r²SCAN-D4/SMD//B3LYP-D4 predicts that the reaction in water of the HF2⁻ anion with the silicon nitride model compound Si(NH2)2(OH)-N(SiH3)2 to break the Si–N bond (3 further explicit waters, etchant at 1 mol/L, associative path) (remark: this method missed its lab check; probably overstates the barrier, as another protonated group would leave first; ωB97M-V's Si-N barriers are far below those from measured etch rates) has a Δ‡G at 25 °C (greatest increase from the reactants or any preceding local minimum) of 54.8 kJ mol⁻¹ and a log₁₀(k_TST/s⁻¹) per bond (25 °C, [etchant] = 1 M) of 3.2.
PBE0-D3(BJ)/SMD//B3LYP-D4 gives Si-Si bond cleavage in Si(SiH3)F2-SiH3 (a cluster model of silicon) by NH3 in aqueous solution (3 further explicit waters, etchant at 1 mol/L, associative path) (remark: this method missed its lab check) an activation free energy at 25 °C (largest rise from the reactants or any earlier minimum, on or off the pathway) of 106.4 kJ mol⁻¹ and a log₁₀(k_TST/s⁻¹) per bond (25 °C, [etchant] = 1 M) of -5.8.
ωB97M-V/C-PCM//B3LYP-D4 gives the aqueous Si(OH)F2-OSiH3 + NH3 reaction (Si–O cleavage, SiO2 cluster model) (3 further explicit waters, etchant at 1 mol/L, associative path) (remark: this method missed its lab check) an activation free energy at 25 °C (largest rise from the reactants or any earlier minimum, on or off the pathway) of 83.8 kJ mol⁻¹ and a log₁₀(k_TST/s⁻¹) per bond (25 °C, [etchant] = 1 M) of -1.9.
LC-ωPBE-D3(BJ)/SMD//B3LYP-D4 predicts that the oxidative attack of peracetic acid on the Ge–Sn bond of GeH3–SnH3 (a cluster mimicking GeSn) in aqueous medium (3 further explicit waters, etchant at 1 mol/L, one-step oxidation) (remark: this method missed its lab check; B3LYP-D4 and ωB97M-V disagree, so the saddle may be misplaced) has a Δ‡G at 25 °C (greatest increase from the reactants or any preceding local minimum) of 163.6 kJ mol⁻¹ and a log₁₀(k_TST/s⁻¹) per bond (25 °C, [etchant] = 1 M) of -15.9.
LC-ωPBE-D3(BJ)/SMD//B3LYP-D4 predicts that the aqueous cleavage of the B-N bond of B(OH)2-NHB(NH2)2 (a cluster model of boron nitride) by F⁻ (3 further explicit waters, etchant at 1 mol/L, an alternative to the lowest path found, associative path) (remark: this method missed its lab check) has a Δ‡G at 25 °C (greatest increase from the reactants or any preceding local minimum) of 82.1 kJ mol⁻¹.
ωB97M-V/SMD//B3LYP-D4 predicts that the aqueous GeH2(OH)-TeGeH3 + HCl reaction (Ge–Te cleavage, GeTe cluster model) (3 further explicit waters, etchant at 1 mol/L, its parts already together, direct path with no adduct) (remark: this method missed its lab check) has a Δ‡G at 25 °C (greatest increase from the reactants or any preceding local minimum) of 56.4 kJ mol⁻¹ and a log10(k_Eyring/s⁻¹) per bond at 25 °C with 1 mol/L pre-associated etchant of 2.9.
r²SCAN-D4/SMD//B3LYP-D4 predicts that the cleavage of the Si–O bond in the Al silicate model cluster Si(OH)3-OAl(OH)2(H2O) by aqueous HF2⁻ (3 further explicit waters, etchant at 1 mol/L, associative path) (remark: this method missed its lab check; the metal has fewer neighbors than in many solids, so may react far more easily than its film; the metal may hold too few waters; forms with a further bridge, which can be much lower, were left out) has a Δ‡G at 25 °C (greatest increase from the reactants or any preceding local minimum) of 54.1 kJ mol⁻¹ and a log₁₀(k_TST/s⁻¹) per bond (25 °C, [etchant] = 1 M) of 3.3.
ωB97M-V/C-PCM//B3LYP-D4 predicts that the aqueous SiF3-OSi(OH)3 + HCl reaction (Si–O cleavage, SiO2 cluster model) (3 further explicit waters, etchant at 1 mol/L, its parts already together, associative path) (remark: this method missed its lab check) has a Δ‡G at 25 °C (greatest increase from the reactants or any preceding local minimum) of 78.6 kJ mol⁻¹ and a log10(k_Eyring/s⁻¹) per bond at 25 °C with 1 mol/L pre-associated etchant of -1.0.
LC-ωPBE-D3(BJ)/SMD//B3LYP-D4 predicts that the aqueous oxidation of the Si-Si bond of SiH2F-SiH3 (a cluster model of silicon) by H2O2 (3 further explicit waters, etchant at 1 mol/L, multistep oxidation) (remark: this method missed its lab check) has a Δ‡G at 25 °C (greatest increase from the reactants or any preceding local minimum) of 111.6 kJ mol⁻¹ and a log₁₀(k_TST/s⁻¹) per bond (25 °C, [etchant] = 1 M) of -6.8.
PBE0-D3(BJ)/SMD//B3LYP-D4 predicts that the aqueous cleavage of the B-O bond of [B(OH)2(OOH)-OH]⁻ by H2O2 (keeping its O-O bond) (3 further explicit waters, etchant at 1 mol/L, dissociative path) (remark: this method missed its lab check) has a Δ‡G at 25 °C (greatest increase from the reactants or any preceding local minimum) of 58.9 kJ mol⁻¹ and a log₁₀(k_TST/s⁻¹) per bond (25 °C, [etchant] = 1 M) of 2.5.
ωB97M-V/SMD//B3LYP-D4 gives aqueous Si–O bond cleavage by H2O, assisted by H3PO4, in the low-k organosilicate model cluster Si(CH3)3-OSiH3 (3 further explicit waters, etchant at 1 mol/L, direct path with no adduct) (remark: this method missed its lab check) a Δ‡G at 25 °C (greatest increase from the reactants or any preceding local minimum) of 99.6 kJ mol⁻¹, a log₁₀(k_TST/s⁻¹) per bond (25 °C, [etchant] = 1 M) of -4.7 and a log_10 of the per-bond second-order Eyring rate constant (M⁻¹ s⁻¹) at 25 °C in the dilute limit of -4.7.
ωB97M-V/SMD//B3LYP-D4 predicts that the aqueous oxidation of the Si-Ge bond of SiH-Ge at a corner of a ten-atom cage cut from silicon and capped with H, as on a (111) face, with Si elsewhere (a cluster model of SiGe) by H2O2 (3 further explicit waters, etchant at 1 mol/L, multistep oxidation) (remark: this method missed its lab check; ωB97M-V's barriers for Ge and SiGe are far above those from measured etch rates) has a Δ‡G at 25 °C (greatest increase from the reactants or any preceding local minimum) of 139.4 kJ mol⁻¹, a log₁₀(k_TST/s⁻¹) per bond (25 °C, [etchant] = 1 M) of -11.6 and a log_10 of the per-bond second-order Eyring rate constant (M⁻¹ s⁻¹) at 25 °C in the dilute limit of -11.6.
LC-ωPBE-D3(BJ)/SMD//B3LYP-D4 predicts that Si-O hydrolysis of Si(OH)3-OTi(OH)3 (Ti silicate cluster) aided by H3PO4(aq) (3 further explicit waters, etchant at 1 mol/L, associative path) (remark: this method missed its lab check; the metal has fewer neighbors than in many solids, so may react far more easily than its film; the metal may hold too few waters; forms with a further bridge, which can be much lower, were left out) has a Δ‡G at 25 °C (greatest increase from the reactants or any preceding local minimum) of 82.3 kJ mol⁻¹ and a log₁₀(k_TST/s⁻¹) per bond (25 °C, [etchant] = 1 M) of -1.6.
ωB97M-V/C-PCM//B3LYP-D4 gives the aqueous oxidation of the Si-Si bond of SiH3-SiH3 (a cluster model of silicon) by H2O2 with HCl (3 further explicit waters, etchant at 1 mol/L, its parts already together, one-step oxidation) (remark: this method missed its lab check) a Δ‡G at 25 °C (greatest increase from the reactants or any preceding local minimum) of 140.9 kJ mol⁻¹ and a log10(k_Eyring/s⁻¹) per bond at 25 °C with 1 mol/L pre-associated etchant of -11.9.
PBE0-D3(BJ)/SMD//B3LYP-D4 predicts that the aqueous cleavage of the Si-F bond of Si(OSiH3)3-F (a cluster model of fluorinated SiO2) by water (helped by NH3) (3 further explicit waters, etchant at 1 mol/L, an alternative to the lowest path found, associative path) (remark: this method missed its lab check) has a Δ‡G at 25 °C (greatest increase from the reactants or any preceding local minimum) of 58.6 kJ mol⁻¹.
r²SCAN-D4/SMD//B3LYP-D4 gives F⁻-induced Si–N bond scission in Si(NH2)2F-NHSiH3 (a cluster representing silicon nitride) in water (1 further explicit water, etchant at 1 mol/L, associative path) (remark: this method missed its lab check; with so few waters the separated reactants lie too high, so the etchant seems too reactive; ωB97M-V's Si-N barriers are far below those from measured etch rates) a Δ‡G at 25 °C (greatest increase from the reactants or any preceding local minimum) of 84.6 kJ mol⁻¹ and a log₁₀(k_TST/s⁻¹) per bond (25 °C, [etchant] = 1 M) of -2.0.
PBE0-D3(BJ)/SMD//B3LYP-D4 predicts that the aqueous B(OH)2-OB(OH)2 + HF reaction (B–O cleavage, B2O3 cluster model) (3 further explicit waters, etchant at 1 mol/L, an alternative to the lowest path found, associative path) (remark: this method missed its lab check) has a Δ‡G at 25 °C (greatest increase from the reactants or any preceding local minimum) of 57.4 kJ mol⁻¹.
ωB97M-V/C-PCM//B3LYP-D4 predicts that Si-Si scission by F⁻(aq) (Si model cluster: Si(OH)3-SiH3) (3 further explicit waters, etchant at 1 mol/L, associative path) (remark: this method missed its lab check) has a Δ‡G at 25 °C (greatest increase from the reactants or any preceding local minimum) of 39.3 kJ mol⁻¹ and a log₁₀(k_TST/s⁻¹) per bond (25 °C, [etchant] = 1 M) of 5.9.
r²SCAN-D4/SMD//B3LYP-D4 gives aqueous-phase scission of the indium–nitrogen bond in In(OH)F(H2O)-NHIn(OH)2(H2O) (a molecular model for InN) by the HF2⁻ ion (3 further explicit waters, etchant at 1 mol/L, a path on which the metal first binds the new group) (remark: this method missed its lab check; the metal has fewer neighbors than in many solids, so may react far more easily than its film; the metal may hold too few waters; ωB97M-V's barriers on metals are below measured ones; forms with a further bridge, which can be much lower, were left out) a Δ‡G at 25 °C (greatest increase from the reactants or any preceding local minimum) of 70.1 kJ mol⁻¹ and a log₁₀(k_TST/s⁻¹) per bond (25 °C, [etchant] = 1 M) of 0.5.
ωB97M-V/SMD//B3LYP-D4 gives the reaction of B(OH)2–NHSiH3 (model compound for SiBN) with HF and the H3O⁺ ion that cleaves the B–N linkage in water (3 further explicit waters, etchant at 1 mol/L, its parts already together, associative path) (remark: this method missed its lab check) a Δ‡G at 25 °C (greatest increase from the reactants or any preceding local minimum) of 33.6 kJ mol⁻¹ and a log10(k_Eyring/s⁻¹) per bond at 25 °C with 1 mol/L pre-associated etchant of 6.9.
r²SCAN-D4/SMD//B3LYP-D4 gives the aqueous cleavage of the Sn-O bond of Sn(CH3)(OH)2-OSn(OH)2CH3 (a cluster model of a tin-oxo resist) by HF2⁻ (3 further explicit waters, etchant at 1 mol/L, a path on which the metal first binds the new group) (remark: this method missed its lab check; the metal has fewer neighbors than in many solids, so may react far more easily than its film; the metal may hold too few waters; ωB97M-V's barriers on metals are below measured ones; forms with a further bridge, which can be much lower, were left out) a Δ‡G at 25 °C (greatest increase from the reactants or any preceding local minimum) of 33.2 kJ mol⁻¹ and a log₁₀(k_TST/s⁻¹) per bond (25 °C, [etchant] = 1 M) of 7.0.
PBE0-D3(BJ)/SMD//B3LYP-D4 gives the aqueous cleavage of the Si-C bond of Si(OSiH3)3-CH3 (a cluster model of a low-k organosilicate) by F⁻ (3 further explicit waters, etchant at 1 mol/L, associative path) (remark: this method missed its lab check; B3LYP-D4 and ωB97M-V disagree, so the saddle may be misplaced) a Δ‡G at 25 °C (greatest increase from the reactants or any preceding local minimum) of 195.0 kJ mol⁻¹ and a log₁₀(k_TST/s⁻¹) per bond (25 °C, [etchant] = 1 M) of -21.4.
r²SCAN-D4/SMD//B3LYP-D4 gives the aqueous cleavage of the Si-N bond of Si(CH3)(OH)2-NHSiH3 (a cluster model of SiCN) by HF2⁻ (3 further explicit waters, etchant at 1 mol/L, associative path) (remark: this method missed its lab check; ωB97M-V's Si-N barriers are far below those from measured etch rates) a Δ‡G at 25 °C (greatest increase from the reactants or any preceding local minimum) of 56.8 kJ mol⁻¹ and a log₁₀(k_TST/s⁻¹) per bond (25 °C, [etchant] = 1 M) of 2.8.
r²SCAN-D4/SMD//B3LYP-D4 predicts that the aqueous cleavage of the Si-N bond of Si(OH)F2-NHSiH3 (a cluster model of silicon nitride) by HF2⁻ (3 further explicit waters, etchant at 1 mol/L, associative path) (remark: this method missed its lab check; ωB97M-V's Si-N barriers are far below those from measured etch rates) has a Δ‡G at 25 °C (greatest increase from the reactants or any preceding local minimum) of 15.5 kJ mol⁻¹ and a log₁₀(k_TST/s⁻¹) per bond (25 °C, [etchant] = 1 M) of 10.1.